Calculated properties

| compound | symmetry | case | functional | remark | result |
|---|---|---|---|---|---|
| 4H-SiC | - | Ti_{i} defect, spin magnetic moments of 1 and 2 μB in charge states +3 and +2, respectively | r2SCAN | such energies were too low in their lab check | classical (Franck-Condon) emission energy for radiative electron capture at charge +3 1.84 eV; Franck-Condon photoionization energy for electron release from charge +2 2.56 eV; classical (Franck-Condon) emission energy for radiative hole capture at charge +2 0.05 eV; vertical excitation energy from the VBM to the defect level, initial charge state +3 0.77 eV |
| alpha-quartz SiO2 | - | (V_{Si}–V_{O}) defect complex, spin magnetic moments of 0 and 1 μB in charge states +2 and +1, respectively, metastable in charge state +1 | HISS | one charge is never the lowest (negative U); such values missed their lab check | classical (Franck-Condon) emission energy for radiative electron capture at charge +2 1.86 eV; Franck-Condon photoionization energy for electron release from charge +1 6.95 eV; classical (Franck-Condon) emission energy for radiative hole capture at charge +1 2.02 eV; vertical excitation energy from the VBM to the defect level, initial charge state +2 7.12 eV |
| monoclinic HfO2 | P21/c | Mg on Hf's site, net spin 1 μB at charge -1 and 0 μB at charge -2 | r2SCAN | one charge is never the lowest (negative U); such energies were too low in their lab check | classical (Franck-Condon) emission energy for radiative electron capture at charge -1 3.22 eV |
| sapphire (Al2O3) | - | V_{Al} defect, spin magnetic moments of 2 and 3 μB in charge states +1 and 0, respectively, metastable in charge state +1 | HISS | may be a broken-symmetry spin state; the spin is unsure; such values missed their lab check | classical (Franck-Condon) emission energy for radiative electron capture at charge +1 6.43 eV; vertical excitation energy from the VBM to the defect level, initial charge state +1 3.02 eV |
| Ge | - | Cr_{Ge} defect, spin magnetic moments of 2 and 3 μB in charge states 0 and -1, respectively | r2SCAN | may be a broken-symmetry spin state; such energies were too low in their lab check | classical (Franck-Condon) emission energy for radiative electron capture at charge 0 0.12 eV; Franck-Condon photoionization energy for electron release from charge -1 0.24 eV; classical (Franck-Condon) emission energy for radiative hole capture at charge -1 0.21 eV; vertical excitation energy from the VBM to the defect level, initial charge state 0 0.32 eV |
| Si | - | Fe_{Si} defect, spin magnetic moments of 3 and 4 μB in charge states +1 and 0, respectively | r2SCAN | the spin is unsure; such energies were too low in their lab check | classical (Franck-Condon) emission energy for radiative electron capture at charge +1 0.67 eV; Franck-Condon photoionization energy for electron release from charge 0 0.74 eV; vertical excitation energy from the VBM to the defect level, initial charge state +1 0.10 eV |
| β-Si3N4 | - | Mn_{Si} defect, spin magnetic moments of 3 and 4 μB in charge states 0 and -1, respectively | HSE06 | such energies were too low in their lab check | classical (Franck-Condon) emission energy for radiative electron capture at charge 0 3.41 eV; Franck-Condon photoionization energy for electron release from charge -1 5.05 eV; classical (Franck-Condon) emission energy for radiative hole capture at charge -1 0.72 eV; vertical excitation energy from the VBM to the defect level, initial charge state 0 2.35 eV |
| wurtzite AlN | P63mc | vacancy of N, net spin 0 μB at charge +3 and 1 μB at charge +2 | DD-r2SCAN | such values missed their lab check | classical (Franck-Condon) emission energy for radiative electron capture at charge +3 4.09 eV; Franck-Condon photoionization energy for electron release from charge +2 6.52 eV; classical (Franck-Condon) emission energy for radiative hole capture at charge +2 0.13 eV; vertical excitation energy from the VBM to the defect level, initial charge state +3 2.56 eV |